Calculations on Ga substituting for Ge in SrPd2Ge2 (space group I4/mmm) (1 in 10) with r2SCAN yield an electronic density of states near the Fermi level (within about 0.4 eV) of 0.512 states/eV per atom.
Calculations on a (11-20) film of Ga2NAs (about 7 Å thick (on the ordered crystal's own axes), with Sb for the outermost As) with PBEsol yield an average nearest-neighbor distance of 2.053 Å, a separation of the outermost nuclei along the surface normal of 7.178 Å and a substituent–host nearest-neighbor distance in the film of 2.565 Å.
With r2SCAN, we obtain for Mg_{Ca} in cubic perovskite CaNiH₃ (1 out of 8) (remark: doubtful: it includes the strain energy of another functional's geometry) a substitution energy E_sub of 1.64 eV.
Calculations on neutral V_{Ba} (site 1 of 3) in Ba₄Nb₂O₉ (space group P6₃/m) (30-atom supercell, referenced to the pure elements) with SevenNet-0 (machine-learned potential) yield an energy of formation of 7.82 eV.